DFT results

According to DFT-r2SCAN, C<sub>5</sub>Ta<sub>5</sub>Zr (C2/m, #12) has a r2SCAN superconducting gap anisotropy on the Fermi surface of 67 %, an intrinsic coherence length ξ<sub>0</sub> from r²SCAN of 442 nm, a r2SCAN London penetration depth λ<sub>L</sub> in the clean limit of 61 nm, a λ<sub>ep</sub>⟨(ħω)²⟩ with the r²SCAN functional of 803 meV² and an ω<sub>log</sub> (r2SCAN) of 24.6 meV.

At the DFT-r2SCAN level, Mo<sub>2</sub>Tc (I4/mmm, #139) shows a r2SCAN superconducting gap anisotropy on the Fermi surface of 48 %, an intrinsic coherence length ξ<sub>0</sub> from r²SCAN of 24 nm, a r2SCAN London penetration depth λ<sub>L</sub> in the clean limit of 33 nm, a λ<sub>ep</sub>⟨(ħω)²⟩ with the r²SCAN functional of 420 meV² and an ω<sub>log</sub> (r2SCAN) of 17.3 meV.

At the DFT-r2SCAN level, Hf3Ti2TaN6 (R3m) shows a r2SCAN superconducting gap anisotropy on the Fermi surface of 44 %, an intrinsic coherence length ξ<sub>0</sub> from r²SCAN of 43 nm, a defect-free London length λ<sub>L</sub> of 71 nm, a λ<sub>ep</sub>⟨(ħω)²⟩ with the r²SCAN functional of 1051 meV² and an ω<sub>log</sub> (r2SCAN) of 29.6 meV.

According to DFT-r2SCAN, Tb2InGe2 (P4/mbm) has a r2SCAN superconducting gap anisotropy on the Fermi surface of 66 %, an intrinsic coherence length ξ<sub>0</sub> from r²SCAN of 257 nm, a r2SCAN London penetration depth λ<sub>L</sub> in the clean limit of 69 nm, a λ<sub>ep</sub>⟨(ħω)²⟩ with the r²SCAN functional of 117 meV² and an ω<sub>log</sub> (r2SCAN) of 11.3 meV.

At the DFT-r2SCAN level, NO<sub>5</sub>Sc<sub>6</sub> (Pmmm, #47) shows a r2SCAN superconducting gap anisotropy on the Fermi surface of 76 %, an intrinsic coherence length ξ<sub>0</sub> from r²SCAN of 40 nm, a r2SCAN London penetration depth λ<sub>L</sub> in the clean limit of 43 nm, a λ<sub>ep</sub>⟨(ħω)²⟩ with the r²SCAN functional of 863 meV², an ω<sub>log</sub> (r2SCAN) of 23.7 meV and a pair-breaking current density in the absence of defects of 135 MA/cm².

At the DFT-r2SCAN level, Cu<sub>2</sub>Er<sub>2</sub>In (P4/mbm, #127) shows a r2SCAN superconducting gap anisotropy on the Fermi surface of 40 %, an intrinsic coherence length ξ<sub>0</sub> from r²SCAN of 271 nm, a defect-free London length λ<sub>L</sub> of 62 nm, a λ<sub>ep</sub>⟨(ħω)²⟩ with the r²SCAN functional of 83 meV² and an ω<sub>log</sub> (r2SCAN) of 10.3 meV.

According to DFT-r2SCAN, C<sub>2</sub>Mo<sub>3</sub> (R-3c, #167) has a r2SCAN superconducting gap anisotropy on the Fermi surface of 21 %, an intrinsic coherence length ξ<sub>0</sub> from r²SCAN of 5 nm, a r2SCAN London penetration depth λ<sub>L</sub> in the clean limit of 70 nm, a λ<sub>ep</sub>⟨(ħω)²⟩ with the r²SCAN functional of 1329 meV² and an ω<sub>log</sub> (r2SCAN) of 16.6 meV.

According to DFT-r2SCAN, Na<sub>2</sub>S<sub>6</sub>Ta<sub>3</sub> (R32, #155) has a r2SCAN superconducting gap anisotropy on the Fermi surface of 64 %, an intrinsic coherence length ξ<sub>0</sub> from r²SCAN of 398 nm, a r2SCAN London penetration depth λ<sub>L</sub> in the clean limit of 103 nm, a λ<sub>ep</sub>⟨(ħω)²⟩ with the r²SCAN functional of 226 meV² and an ω<sub>log</sub> of 16.6 meV.

At the DFT-r2SCAN level, Bi<sub>7</sub>Sm<sub>3</sub> (Immm, #71) shows a r2SCAN superconducting gap anisotropy on the Fermi surface of 39 %, an intrinsic coherence length ξ<sub>0</sub> from r²SCAN of 124 nm, a r2SCAN London penetration depth λ<sub>L</sub> in the clean limit of 88 nm, a λ<sub>ep</sub>⟨(ħω)²⟩ with the r²SCAN functional of 54 meV² and an ω<sub>log</sub> of 6.8 meV.

According to DFT-r2SCAN, C<sub>4</sub>W<sub>9</sub> (R32, #155) has a r2SCAN superconducting gap anisotropy on the Fermi surface of 17 %, an intrinsic coherence length ξ<sub>0</sub> from r²SCAN of 88 nm, a r2SCAN London penetration depth λ<sub>L</sub> in the clean limit of 82 nm, a λ<sub>ep</sub>⟨(ħω)²⟩ with the r²SCAN functional of 528 meV² and an ω<sub>log</sub> (r2SCAN) of 17.5 meV.

At the DFT-r2SCAN level, HfN<sub>2</sub>Ta (Pbcm, #57) shows a r2SCAN superconducting gap anisotropy on the Fermi surface of 58 %, an intrinsic coherence length ξ<sub>0</sub> from r²SCAN of 485 nm, a defect-free London length λ<sub>L</sub> of 59 nm, a λ<sub>ep</sub>⟨(ħω)²⟩ with the r²SCAN functional of 603 meV² and an ω<sub>log</sub> (r2SCAN) of 24.6 meV.